r2SCAN gives Mo3CrN4 (P-6m2) (remark: doubtful) a cell volume per atom of 9.5 A^3/atom.

PBEsol predicts that the (010) surface of TaNbAsP (Imm2) (10.2 Å film) has a vacuum work function of 4.67 eV.

WC gives RhCo (P-6m2) a D(E) averaged from about 0.4 eV below to about 0.4 eV above EF of 1.213 states/eV per atom, an electron spin polarization in an energy window around EF of -7.60 % and a maximum local spin moment of 1.837 Bohr magnetons.

GW (G0W0 from PBE) predicts that Al6SbP2As3 (P31m) has a calculated energy gap of 2.28 eV.

r2SCAN predicts that a (110) slab of CrB-type YGe (thickness t = 12.0 Å) has a vacuum work function of 2.38 eV.

WC gives a neutral Si-on-Hf antisite (site 1 of 2) in Hf2SnSiO8 (Cmm2) (24-atom cell, from the pure elements) (remark: doubtful: it includes the strain energy of another functional's geometry) an energy of formation of 3.72 eV.

rev-vdW-DF2 gives a two-dimensional structure of BP (P63/mmc) (2-layer) an E_vac − E_VBM of 5.33 eV.

mBJ gives the point defect Sb_Si in SiO2 (I4/mcm) (substituted fraction x = 1/8) a total spin moment per cell of 1 Bohr magnetons and a maximum local spin moment of 0.311 Bohr magnetons.

r2SCAN gives a thin (010)-oriented layer of WZrSi2 (approximately 10 Å thick, indexed in the unit cell of the ordered structure) a D(E) averaged from about 0.2 eV below to about 0.2 eV above EF of 0.616 states/eV per atom.

PBE gives a two-dimensional structure of PbGe3SSe2Te (remark: doubtful) an E_vac − E_VBM of 4.37 eV.

PBE gives a thin (001)-oriented layer of CaSi (t ≈ 8 Å, outermost Ca atoms replaced with Ba) a D(E) averaged from about 0.2 eV below to about 0.2 eV above EF of 0.527 states/eV per atom.

LDA predicts that a thin (001)-oriented layer of PdAu2 (around 12 Å in thickness) has a vacuum work function of 5.68 eV.